When Cu2H2OS in Pm (-0.8% uniaxial strain along [010]) is calculated with GGA-PBE, the cell volume per atom is 11.9 Å³/atom.